Computed values

- gaseous Ni(CO)3(NMe3): PBE0-D3(BJ) Ni-L bond length (L bound through C) 1.776 Å, Ni-L bond length (L bound through N) 2.131 Å, IAO partial charge of the central Ni atom 0.64 e, Bader partial charge on the Ni centre 0.51 e
- amorphous InGaZnO$_{4}$ generated with a cooling rate of 3 K/ps, Ga atom (bonded to 5 O at 1.90 to 2.02 Å), non-defective cell, melt-quench realization 8: HSE06 on r²SCAN geometries (remark: such values missed their lab check; a learned potential made the glass) ⁷¹Ga quadrupolar coupling constant C_Q 10.4 MHz
- amorphous In-Ga-Zn oxide (In:Ga:Zn = 1:3:2), Ga atom (neighbours O at 1.87, 1.89 and 1.90 Å; H at 1.56 Å; nearest metal Ga at 2.93 Å; 1.56 Å from the defect) at an O vacancy holding two H (charge +2; as one H on metal and a hydroxyl; the missing O was bonded to 1 In, 1 Ga and 2 Zn; nearest metals Ga at 1.7 Å, Zn at 2.1 Å, Zn at 2.3 Å, In at 2.8 Å and Ga at 3.5 Å): r²SCAN ΔSCF (remark: not checked against measurements; a learned potential made the glass; without the cell's charged background, about 0.2 eV higher per unit of positive charge) core-electron binding energy shift ΔCEBE of Ga 2p from the Ga mean in the defect-free film 0.74 eV
- electron ionization of gaseous CuO with loss of a neutral oxygen atom to leave Cu⁺ + 2e⁻: B2GP-PLYP-D3(BJ)//ωB97X-D3(BJ) (remark: not checked against measurements) 0 K thermochemical limit for the reaction 10.51 eV
- antipolar o-HfO$_{2}$ (010) film (Pbca, freestanding, 4 cation layers thick), indices based on a 10.0 × 5.2 × 5.0 Å unit cell, bare surfaces: r²SCAN+rVV10 (remark: not checked against measurements; it may have no barrier to the lower form; only metastable) σ$_{surf}$ along the 5.04 Å cell vector (tension-positive convention) -2.29 N/m, surface stress f$_{⊥}$ (perpendicular to the 5.04 Å cell edge, positive for tension) -4.66 N/m, unsigned shear surface stress along the cell's 5.04 Å side 0.01 N/m
- polar orthorhombic (Pca21) HfO2 with Ca on 3.12% of the cation sites and compensating vacancies on 1.56% of the O sites, clamped to the polar phase's (001) plane at -1% biaxial strain, in its own lowest orientation, one quasi-random Hf31CaO63 cell: DFT (PBEsol) (remark: not checked against measurements) energy referenced to the polar Pca21 film 0.0 meV per formula unit
- a-In–Ga–Zn–O with cation ratio In:Ga:Zn = 4:2:3, In atom (bonded to 4 O at 1.98 to 2.12 Å), non-defective cell, melt-quench realization 2: HSE06 on r²SCAN geometries (remark: such values missed their lab check, which had only other elements; a learned potential made the glass) ¹¹⁵In nuclear quadrupole coupling constant (C_Q) -382 MHz
- β-Si$_{3}$N$_{4}$(0001) surface terminated with 6.0 NH$_{2}$ and 6.0 NH per nm², band of the bend of NH bonded to two Si (the lower in wavenumber of 2 such; 2 modes per cell) at the reacting site before the step N-H* + MoF6 → N-MoF5* + HF, cell area 1.5 nm²: DFT (PBEsol) (remark: such values missed their lab check in r2SCAN+rVV10) intensity-weighted harmonic frequency ΣI_iω_i/ΣI_i 835 1/cm
- cubic O$_{3}$Y$_{2}$, W interstitial: r2SCAN meta-GGA Q$_{Bader}$(W), q = +6 3.03 e, Q$_{Bader}$(W), q = +5 2.68 e, Q$_{Bader}$(W), q = +4 2.27 e, Q$_{Bader}$(W), q = +3 1.81 e, Q$_{Bader}$(W), q = +2 1.40 e, Q$_{Bader}$(W), q = +1 1.01 e
- a-In–Ga–Zn–O with cation ratio In:Ga:Zn = 2:1:2, Ga atom (bonded to 5 O; 3.26 Å from the defect) at interstitial H (charge -1; as H on metal; nearest metals Ga at 1.7 Å, Ga at 1.8 Å, In at 2.7 Å, Zn at 3.0 Å and Ga at 3.3 Å): HSE06 on r²SCAN geometries (remark: such values missed their lab check; a learned potential made the glass; usually not the lowest form at this charge) ⁷¹Ga quadrupolar coupling constant C_Q 9.3 MHz
- Mo(NH2)(OH) adsorbed on Mo/N-terminated β-Mo2N(001): rev-vdW-DF2 (remark: this method missed its lab check; the program warned about an electronic state) E$_{f}$ (vs. Mo(s), NH$_{3}$(g), H$_{2}$O(g), H$_{2}$(g)) -1.56 eV
- polar orthorhombic (Pca2_1) ZrO$_{2}$, Gd on 6.25% of cation sites, Ti on 3.12% of cation sites, compensating O vacancies on 1.56% of O sites, no applied stress, Zr$_{29}$Gd$_{2}$TiO$_{63}$ quasirandom supercell (one configuration), homogeneous reversal via polar-spacer layer interchange: DFT (PBEsol) (remark: not checked against measurements) barrier height for polarization switching 19.8 meV per formula unit, relative energy of the reversed state (initial state = 0, dopants not redistributed) 8.6 meV per formula unit, switched charge density along c divided by two (P$_{s}$) 47.4 μC cm⁻²
- bare Ru(0001) surface, band of the Ru-O stretch of O bonded to Mo and Ru (the lower in wavenumber of 2 such; one mode per cell) at the reacting site after the step MoO2Cl2 → MoO2Cl* + Cl*, cell area 1.0 nm²: DFT (PBEsol) (remark: the product may have lower forms) mean bond distance of the stretching bonds 2.057 Å
- ordered Hf$_{0.5}$Zr$_{0.5}$O$_{2}$ in Pc, missing O atom, polar orthorhombic phase, Hf and Zr in alternate (001) planes, charge -1, spin 1/2, on the O site with 2 Hf and 2 Zr at a mean 2.19 Å, about C1 symmetry, nucleus: Hf with 6 O at 2.05 to 2.21 Å, 3.26 Å from the atom with the most spin: PBEsol on HSE06 geometries Voronoi spin population of the atom 0.083 electrons
- 4H-CSi in P6$_{3}$mc, N-N pair (N$_\text{i}$–N$_\text{i}$), 4H polytype, charge -1, spin 1/2, about C1 symmetry, nucleus: Si with 4 C at 1.84 to 1.89 Å, 2.52 Å from the atom with the most spin: HSE06 hybrid DFT (remark: this charge is never the stable one; the isotropic part lacks core polarization) weakest principal silicon-29 hyperfine coupling -81.9 MHz, intermediate-magnitude principal value of the ²⁹Si hyperfine tensor -82.7 MHz, ²⁹Si HF tensor principal value A$_{ii}$ (largest in magnitude) -110 MHz
- bare RuAl (110) substrate, Cl atom (bonded to Si; one of 2 alike) of intact adsorbed SiCl4, 1.00 nm⁻² coverage: PBEsol ΔSCF on r²SCAN+rVV10 geometries (remark: not checked against measurements; at best metastable, as a reacted form is lower; a charge-transfer final state, so the main line may lie higher) Cl 2p3/2 binding energy shift relative to Cl bonded to Si in gas-phase SiCl$_{4}$ (work function of the adsorbate-free surface added) -1.26 eV
- pristine Co(0001), Si atom (in C6H15NSi; bonded to H and N, and to 3 Co of the surface) of reacted SiH3(NiPr2) (split into C6H15NSi (on Co) and 2 × H (on Co)), 1.19 nm⁻² coverage: RPBE ΔSCF on r²SCAN+rVV10 geometries (remark: its lab check passed, but had no case like this; other products may be lower) Si 2p3/2 BE (vs. E$_{F}$, one-point calibration to experiment) 99.76 eV
- SiO2 on Si0.75Ge0.25(001) strained to Si, Si dangling bond (backed by two Si and one Ge, a centre of the Pb family) near the interface, 0.9 Å into the Si0.75Ge0.25 from interface 1, total charge 0, reaction: Si-H + HF → Si-F + H2: r2SCAN meta-GGA (remark: one path at one site in one model; the products have a lower arrangement; not checked against measurements) reverse barrier 1.98 eV, E$_{FS}$ − E$_{IS}$ -0.46 eV
- dissociative electron capture by gaseous IrO$_{2}$F$_{2}$ to give IrO$_{2}$F + F⁻: PBE0-D3(BJ)//ωB97X-D3(BJ) (remark: not checked against measurements) 0 K thermochemical limit for the reaction -1.02 eV
- Cl-terminated Si(111) (one Cl per top Si atom) with 7.8 Cl per nm² replaced by F, 1.15 nm² surface cell: r²SCAN+rVV10 (remark: this method missed its lab check on level shifts) ΔE$_{vac}$ vs. the unmodified surface (referenced to the potential deep in the slab) 0.80 eV
- bare Mo(110), MoO2Br2 adsorbed on a full inhibitor layer of acetic acid (bound by AcOH → C2H3O* + O* + ½ H2; 3.9 per nm²), 1.54 nm² cell: transition-state theory on r²SCAN+rVV10 (remark: not checked against measurements; with estimated vibrations) activation energy for molecular desorption from the Arrhenius equation at 400 °C 2.04 eV, log10 of the frequency factor for molecular desorption in s⁻¹ at 400 °C 18.2, log10 of the molecular desorption rate constant in s⁻¹ at 250 °C -1.5, log10 of the molecular desorption rate constant in s⁻¹ at 400 °C 2.9, log10 of the molecular desorption rate constant in s⁻¹ at 550 °C 5.7
- Al$_{8}$Mo$_{3}$ in C2/m, Cl-on-Al substitution, Al 4i site having Mo as its 1NN at 2.55 Å, cell setting with β = 101°: DFT (PBEsol) (remark: not checked against measurements) relative formation energy of Cl (most stable site = 0) under extreme Al-rich conditions, at which a native defect forms at no energy cost 2.74 eV, relative formation energy of Cl (most stable site = 0) under extreme Mo-rich conditions, at which a native defect forms at no energy cost 0.44 eV, E$_{f}$ − E$_{f}$,min for Cl sites at mid-range chemical potentials 1.07 eV
- the gas-phase dissociation MoH5⁺ (rearranged) → MoH4⁺ (rearranged) + H: ωB97M-V//ωB97X-D3(BJ) (remark: not checked against measurements) ΔE of dissociation at 0 K 2.63 eV
- the gas-phase reaction Hf(SiMe3)4 → Hf(SiMe3)3 + SiMe3: PBE0-D3(BJ) (remark: not checked against measurements) bond-breaking enthalpy at 298 K 253.2 kJ/mol, reaction entropy change at 298 K, 1 bar 189 J/(mol K)
- Hf$_{0.5}$Zr$_{0.5}$O$_{2}$ in the antipolar Pbca structure, dual-substituted on the cation sublattice with 12.5% Lu and 12.5% Nb, unstressed, disorder represented by a single Hf$_{12}$Zr$_{12}$Lu$_{4}$Nb$_{4}$O$_{64}$ quasirandom cell: DFT-LDA (remark: not checked against measurements) short lattice constant of the pseudocubic cell 4.966 Å, middle pseudocubic lattice parameter 5.022 Å, longest pseudocubic lattice parameter 5.191 Å
- NTi in Fm$\bar{3}$m, uniaxial strain ⊥ (111), zero transverse strain: r2SCAN meta-GGA interatomic distance of the most elongated Ti-N neighbor pair at 0% strain in tension 2.116 Å, interatomic distance of the most elongated Ti-N neighbor pair at 1.2% strain in tension 2.124 Å, interatomic distance of the most elongated Ti-N neighbor pair at 3% strain in tension 2.137 Å, interatomic distance of the most elongated Ti-N neighbor pair at 6% strain in tension 2.159 Å, interatomic distance of the most elongated Ti-N neighbor pair at 9% strain in tension 2.181 Å, interatomic distance of the most elongated Ti-N neighbor pair at 12% strain in tension 2.204 Å
- α-quartz SiO2 in P3221, Ge on Si's site next to P on Si's site, charge +1, C1 symmetry, atom: the defect's P, with 4 O as neighbours: RPBE at r²SCAN's lattice largest wavenumber from the one-atom partial Hessian (rest of the lattice frozen) 747 1/cm
- bare MgO (100) substrate, Cl atom (bonded to Mg of the surface; accepting an H bond from O) of reacted HCl (split into Cl (on Mg) and H (on O)), 0.71 nm⁻² coverage: r²SCAN+rVV10 (remark: other products may be lower) Cl(adsorbate)-Mg(surface) bond distance 2.48 Å, H-bond distance as acceptor, measured to the H on the donor O 1.92 Å, height relative to the topmost heavy atom of the surface before adsorption 2.5 Å
- transition state in the aqueous cleavage of the In-O bond of In(OH)2(H2O)-OIn(OH)2(H2O) (a cluster model of In2O3) by water, 3 further explicit waters, in pure water, hydrolysis; at this point: In-O breaks: ωB97M-V/SMD//B3LYP-D4 Wiberg index of the scissile In–O bond to the leaving group 0.08, intrinsic atomic orbital (IAO) charge on the In center 1.60 e, IAO partial charge of the leaving oxygen atom -0.92 e
- PtSi in Pnma, random substitution of platinum by silicon, Pt-site fraction 24%, overall site fraction 12.0/100: r²SCAN on PBEsol geometries (remark: the perfect host distorts too; the lattice partly rebuilt itself on relaxing; a cell changed shape, which a film might not allow; not fully relaxed) approximate percentage of the projected density of states at E$_{F}$ on Si atoms 34 %, approximate percentage of the projected density of states at E$_{F}$ on Pt atoms 66 %
- pristine Au(111), ordered monolayer of the thiol C6HF5S (R-SH → RS* + ½ H2, R = pentafluorophenyl), grafting density 2.75 molecules/nm², 1 per simulation cell: rev-vdW-DF2 (remark: this kind of calculation missed its lab check; without the metal adatoms that real thiolates bind; such changes were mostly too negative; without the herringbone reconstruction) ΔWF upon coating 0.08 eV
- gaseous CrBr3, name: chromium tribromide: B2GP-PLYP-D3(BJ)//ωB97X-D3(BJ) (remark: not checked against measurements; spin-contaminated) vertical detachment energy of the anion 4.46 eV